Task: estimate the HSE06 hybrid DFT result for Cu₃Sr₂S₅ [Immm, No. 71] (remark: doubtful: it includes the strain energy of another functional's geometry).
Answer: formation energy from the elements -0.91 eV per atom

Q: What does PET-OMat-S (machine-learned potential) give for GaZnAu₂La [I4̄m2, No. 119] (remark: doubtful: it relaxed to a cell whose proportions differ from the given one's by over 8%)?
A: The formation energy from the elements is -0.63 eV per atom.

In the lab, InAu (phase not stated) shows a formation enthalpy of -10.8 kcal/mol, or -0.234 eV/atom (298.15 K).
Task: estimate the HSE06 hybrid DFT result for InAu [Cmcm, No. 63] (remark: doubtful: it includes the strain energy of another functional's geometry).
Answer: formation energy from the elements -0.24 eV per atom

Experiment gives In2Te (phase not stated) a formation enthalpy of -19 kcal/mol, or -0.275 eV/atom (298 K).
Task: estimate the DFT-LDA result for In₂Te [Cmcm, No. 63] (remark: doubtful: it includes the strain energy of another functional's geometry).
Answer: formation energy from the elements -0.17 eV per atom

Q: What does GGA-PBEsol give for Ge₂Si [C2, No. 5]?
A: The formation energy from the elements is 0.13 eV per atom.

Q: What does r2SCAN meta-GGA give for Al₄In₄As₅Sb₃ [Cm, No. 8]?
A: The formation energy from the elements is -0.37 eV per atom.

Task: estimate the r2SCAN meta-GGA result for MnHgTe2 [R-3m] (remark: doubtful: it includes the strain energy of another functional's geometry).
Answer: formation energy from the elements -0.25 eV per atom

Q: What does GGA-PBEsol give for Nb3VMo2Al2 [C2]?
A: The formation energy from the elements is -0.19 eV per atom.

Task: estimate the GGA-PBEsol result for BiYLaTe [R3m, No. 160].
Answer: formation energy from the elements -1.27 eV per atom

Task: estimate the optPBE-vdW result for CoTeBr [C2/m] (remark: doubtful: it includes the strain energy of another functional's geometry).
Answer: formation energy from the elements -0.40 eV per atom

Q: What does r²SCAN+rVV10 give for WZr₂Si₂ [P4/mbm, No. 127] (remark: doubtful: it includes the strain energy of another functional's geometry)?
A: The formation energy from the elements is -0.79 eV per atom.

Task: estimate the DFT-LDA result for CdZn₃As₄O₁₄ [P1, No. 1] (remark: doubtful: it includes the strain energy of another functional's geometry).
Answer: formation energy from the elements -1.51 eV per atom

Q: What does WC give for GaZr₂Hf₂Si [C2, No. 5] (remark: doubtful: it includes the strain energy of another functional's geometry)?
A: The formation energy from the elements is -0.62 eV per atom.

Q: What does HSE06 hybrid DFT give for BeLi₂SiSe₄ [I4̄, No. 82]?
A: The formation energy from the elements is -0.99 eV per atom.

Task: estimate the r2SCAN meta-GGA result for Ni₂RhSc₃Ge₃ [Amm2, No. 38].
Answer: formation energy from the elements -0.89 eV per atom

Q: What does HSE06 hybrid DFT give for BaMo3Te3 [P63/m]?
A: The formation energy from the elements is -0.72 eV per atom.

Q: What does MACE-MPA-0 (machine-learned potential) give for Ni₄Zr₃Si₂Ge₂ [Cm, No. 8]?
A: The formation energy from the elements is -0.79 eV per atom.

Task: estimate the r2SCAN meta-GGA result for NiLaBaO₄ [Cmcm, No. 63].
Answer: formation energy from the elements -2.60 eV per atom

Task: estimate the BEEF-vdW result for Ni₃Ba [R3̄m, No. 166] (remark: doubtful: it includes the strain energy of another functional's geometry).
Answer: formation energy from the elements -0.04 eV per atom

Task: estimate the r2SCAN meta-GGA result for MgNi2Si2 [I4/mmm].
Answer: formation energy from the elements -0.40 eV per atom

Q: What does GGA-PBEsol give for TiHfS₄ [P2₁, No. 4]?
A: The formation energy from the elements is -1.38 eV per atom.

Task: estimate the GGA-PBEsol result for Sn₈AgPd₂ [C2/m, No. 12].
Answer: formation energy from the elements -0.18 eV per atom

Task: estimate the GGA-PBEsol result for Cd7HgSe7Te [P3m1].
Answer: formation energy from the elements -0.49 eV per atom

Q: What does r²SCAN+SOC give for Pt₆Rh₂Ru [C2/m, No. 12] (remark: doubtful: it includes the strain energy of another functional's geometry)?
A: The formation energy from the elements is 0.00 eV per atom.